{"compound": "cubic Al2 Ni1", "space_group": "No. 225", "method": "MACE-MPA-0 (machine-learned potential)", "shear modulus (Hill average) [GPa]": 51.58, "Young's modulus (Hill average) [GPa]": 133.5, "elastic constant C11 [GPa]": 171.6, "elastic constant C12 [GPa]": 76.05, "elastic constant C44 [GPa]": 54.30, "Poisson's ratio (Hill average)": 0.294}
{"compound": "monoclinic Co1 Ga3 Mg2 Rh1", "space_group": "No. 8", "system": "SL with (m, n) = (1, 1)", "method": "PET-OMat-S (machine-learned potential)", "shear modulus (Hill average) [GPa]": 36.80, "Young's modulus (Hill average) [GPa]": 95.94, "highest zone-centre vibration of the computed cell [cm⁻¹]": 282.2, "Poisson's ratio (Hill average)": 0.303, "longitudinal speed of sound in a polycrystal [km/s]": 4.639, "transverse speed of sound in a polycrystal [km/s]": 2.464}
{"compound": "orthorhombic ordered TiNiSi0.5Ge0.5", "space_group": "No. 26", "system": "SL with (m, n) = (4, 4)", "method": "PET-OMat-S (machine-learned potential)", "shear modulus (Hill average) [GPa]": 80.02, "Young's modulus (Hill average) [GPa]": 205.7, "Poisson's ratio (Hill average)": 0.285, "longitudinal speed of sound in a polycrystal [km/s]": 6.454, "transverse speed of sound in a polycrystal [km/s]": 3.538, "elastic Debye temperature [K]": 492.1}
{"compound": "Hf3Zr3GeBi2", "space_group": "P-6", "system": "1 + 1 superlattice", "method": "PET-MAD-S 1.6 (machine-learned potential)", "shear modulus (Hill average) [GPa]": 39.40, "Young's modulus (Hill average) [GPa]": 104.7, "elastic constant C11 [GPa]": 146.9, "elastic constant C12 [GPa]": 86.00, "elastic constant C13 [GPa]": 79.65, "elastic constant C33 [GPa]": 133.7}
{"compound": "orthorhombic Sb1 Sn1 V2", "space_group": "No. 47", "system": "SL with (m, n) = (1, 1)", "method": "SevenNet-l3i5 (machine-learned potential)", "shear modulus (Hill average) [GPa]": 46.63, "Young's modulus (Hill average) [GPa]": 123.7, "Poisson's ratio (Hill average)": 0.326, "longitudinal speed of sound in a polycrystal [km/s]": 4.998, "transverse speed of sound in a polycrystal [km/s]": 2.539, "elastic Debye temperature [K]": 313.9}
{"compound": "hexagonal ordered FrZn0.5Cd0.5As", "space_group": "No. 187", "system": "SL with (m, n) = (2, 2)", "method": "HSE", "shear modulus (Hill average) [GPa]": 16.57, "Young's modulus (Hill average) [GPa]": 41.48, "elastic constant C11 [GPa]": 69.68, "elastic constant C12 [GPa]": 27.86, "elastic constant C13 [GPa]": 6.99, "elastic constant C33 [GPa]": 42.41}
{"compound": "TaNi3Al2", "space_group": "P4/mmm", "method": "PET-OMat-S (machine-learned potential)", "shear modulus (Hill average) [GPa]": 65.94, "Young's modulus (Hill average) [GPa]": 175.5, "elastic constant C11 [GPa]": 216.0, "elastic constant C12 [GPa]": 154.1, "elastic constant C13 [GPa]": 151.2, "elastic constant C33 [GPa]": 211.5}
{"compound": "trigonal Ir6 Mn1 Mo1", "space_group": "No. 164", "system": "SL with (m, n) = (2, 2)", "method": "PET-OMat-S (machine-learned potential)", "shear modulus (Hill average) [GPa]": 150.6, "Young's modulus (Hill average) [GPa]": 378.9, "Poisson's ratio (Hill average)": 0.258, "longitudinal speed of sound in a polycrystal [km/s]": 4.942, "transverse speed of sound in a polycrystal [km/s]": 2.823, "elastic Debye temperature [K]": 384.6}
{"compound": "Fe2Ni5Pd5", "space_group": "Pmma", "system": "2 + 2 superlattice", "method": "PET-OMat-S (machine-learned potential)", "shear modulus (Hill average) [GPa]": 70.65, "Young's modulus (Hill average) [GPa]": 182.4, "Poisson's ratio (Hill average)": 0.291, "longitudinal speed of sound in a polycrystal [km/s]": 4.891, "transverse speed of sound in a polycrystal [km/s]": 2.657, "elastic Debye temperature [K]": 375.7}
{"compound": "Cs2Cu2SSe", "space_group": "Amm2", "method": "PET-MAD-S 1.6 (machine-learned potential)", "shear modulus (Hill average) [GPa]": 6.86, "Young's modulus (Hill average) [GPa]": 17.96, "Poisson's ratio (Hill average)": 0.310, "longitudinal speed of sound in a polycrystal [km/s]": 2.510, "transverse speed of sound in a polycrystal [km/s]": 1.317, "elastic Debye temperature [K]": 133.7}
{"compound": "monoclinic Bi1 K2 S2 Sb1 Te2", "space_group": "No. 11", "system": "SL with (m, n) = (2, 2)", "method": "MACE-MPA-0 (machine-learned potential)", "shear modulus (Hill average) [GPa]": 13.87, "Young's modulus (Hill average) [GPa]": 34.62, "Poisson's ratio (Hill average)": 0.248, "longitudinal speed of sound in a polycrystal [km/s]": 2.969, "transverse speed of sound in a polycrystal [km/s]": 1.719, "elastic Debye temperature [K]": 178.6}
{"compound": "orthorhombic ordered Ta0.5Nb0.5MnFe", "space_group": "No. 44", "system": "SL with (m, n) = (1, 1)", "method": "PET-OMat-S (machine-learned potential)", "shear modulus (Hill average) [GPa]": 70.87, "Young's modulus (Hill average) [GPa]": 188.3, "highest zone-centre vibration of the computed cell [cm⁻¹]": 324.1, "Poisson's ratio (Hill average)": 0.329, "longitudinal speed of sound in a polycrystal [km/s]": 5.131, "transverse speed of sound in a polycrystal [km/s]": 2.593}
{"compound": "MnCo3Al2Ga2", "space_group": "P4mm", "system": "2 + 2 superlattice", "method": "PET-OMat-S (machine-learned potential)", "shear modulus (Hill average) [GPa]": 74.30, "Young's modulus (Hill average) [GPa]": 192.5, "highest zone-centre vibration of the computed cell [cm⁻¹]": 372.2, "Poisson's ratio (Hill average)": 0.295, "longitudinal speed of sound in a polycrystal [km/s]": 5.933, "transverse speed of sound in a polycrystal [km/s]": 3.197}
{"compound": "monoclinic Hf3 Ni1 Pt2", "space_group": "No. 11", "method": "SevenNet-l3i5 (machine-learned potential)", "shear modulus (Hill average) [GPa]": 28.12, "Young's modulus (Hill average) [GPa]": 79.42, "Poisson's ratio (Hill average)": 0.412, "longitudinal speed of sound in a polycrystal [km/s]": 3.526, "transverse speed of sound in a polycrystal [km/s]": 1.364, "elastic Debye temperature [K]": 175.6}
{"compound": "orthorhombic ordered MgCd2Al0.5Ga0.5", "space_group": "No. 38", "system": "SL with (m, n) = (1, 1)", "method": "PET-OMAD-S (machine-learned potential)", "shear modulus (Hill average) [GPa]": 10.12, "Young's modulus (Hill average) [GPa]": 28.54, "highest zone-centre vibration of the computed cell [cm⁻¹]": 255.0, "Poisson's ratio (Hill average)": 0.411, "longitudinal speed of sound in a polycrystal [km/s]": 3.297, "transverse speed of sound in a polycrystal [km/s]": 1.282}
{"compound": "Sc4SnGeS2", "space_group": "P2/m", "system": "1 + 1 superlattice", "method": "PET-MAD-S 1.6 (machine-learned potential)", "remark": "doubtful: it relaxed to a cell whose proportions differ from the given one's by over 8%", "shear modulus (Hill average) [GPa]": 40.65, "Young's modulus (Hill average) [GPa]": 103.6, "Poisson's ratio (Hill average)": 0.274, "longitudinal speed of sound in a polycrystal [km/s]": 5.414, "transverse speed of sound in a polycrystal [km/s]": 3.022, "elastic Debye temperature [K]": 367.2}